At the DFT-PBEsol level, Ga diffusion along the Σ5 (210)[001] symmetric tilt grain boundary in fcc Rh (remark: the same calculation in r2SCAN missed its lab check) shows a ΔE_sub of Ga relative to the most stable Ga state there of 0.00 eV, an energy of the Ga–vacancy pair on the Rh lattice sites above the Ga ground-state configuration there of 1.26 eV and a relative stability of the Ga interstitial/interstitialcy (energy above the lowest-energy Ga state there) of 0.66 eV.